Hf8Sn [I4/mmm], (100) surface, 4.7 Å film by DFT-HSE06 -> calculated electronic band gap 0.00 eV
CoCu₄Pt [#164] by r²SCAN+rVV10 -> calculated electronic band gap 0.00 eV
Ca₂IrPdZn(100) surface [#44], film thickness 4.2 Å by DFT-r2SCAN -> calculated electronic band gap 0.00 eV
B₂RuTi₂(100) surface [#127], film thickness 11.6 Å by DFT-HSE06 -> calculated electronic band gap 0.00 eV